At the transition-state theory with Eckart tunneling on PW6B95-D3(BJ)//ωB97X-D3(BJ) level, the gas-phase oxidative addition Mo(CH2CHCH2)Cp(CO) + SiH2Cl2 → MoH(CH2CHCH2)(SiHCl2)Cp(CO) (remark: the same calculation in ωB97M-V missed its lab check on rates; may be far slower at low pressure) shows a log10 of the rate constant in cm³ molecule⁻¹ s⁻¹ (100 °C, high-pressure limit) of -15.6, a log10 of the rate constant in cm³ molecule⁻¹ s⁻¹ (200 °C, high-pressure limit) of -15.6, a log10 of the rate constant in cm³ molecule⁻¹ s⁻¹ (300 °C, high-pressure limit) of -15.6 and a log10 of the rate constant in cm³ molecule⁻¹ s⁻¹ (400 °C, high-pressure limit) of -15.5.

According to B2GP-PLYP-D3(BJ)//ωB97X-D3(BJ), the gas-phase dissociative electron attachment e⁻ + SiH2F(NsBu2) → SiH2(NsBu2) + F⁻ (remark: not checked against measurements) has a thermochemical threshold energy at 0 K of 3.27 eV.